When indium gallium telluride (In2GaTe3) [P-3m1] (biaxially strained by +1% in the (0001) plane) is calculated with PBEsol, the resistivity ρ at 300 K is 24 micro-ohm cm.